TlTaF6 in R-3; DFT-r2SCAN; self-trapped hole (STH) binding energy: 1.37 eV; hole polaron level above the VBM: 3.26 eV
tetragonal LiYF4; DFT-r2SCAN; self-trapped hole (STH) binding energy: 1.79 eV; hole polaron level above the VBM: 4.25 eV